We ran r²SCAN+rVV10 on a C atom (in C3H9Si; bonded to 3 H and Si; one of 3 alike) of reacted SiMe3(NMe2) (split into C3H9Si (on O) and C3H9N (with CH3 from the slab, with no bond to the surface)) on α-cristobalite-type SiO2(101) with a surface OCH3 concentration of 4.9 × 10¹⁸ m⁻² (areal coverage of 0.61 per square nanometer) (remark: other products may be lower) and found that its internuclear distance of the carbon-hydrogen bond is 1.09 Å, its internuclear distance of the carbon-silicon bond is 1.86 Å and its Δz above the uppermost heavy atom of the adsorbate-free surface is 0.5 Å.
We ran r²SCAN+rVV10 on a C atom (in C2H3O2, which has no bond to the surface; bonded to 3 H and C) of reacted acetic acid (split into C2H3O2 (with no bond to the surface) and H (on N)) on GaN(0001) with NH3 adsorbed on a quarter of the first-layer Ga atoms and NH2 on all the others (areal coverage of 0.95 per square nanometer) (remark: the slab has an unscreened polarization field; other products may be lower) and found that its internuclear distance of the carbon-hydrogen bond is 1.09 Å, its d_C-C is 1.51 Å and its Δz above the uppermost heavy atom of the adsorbate-free surface is 4.2 Å.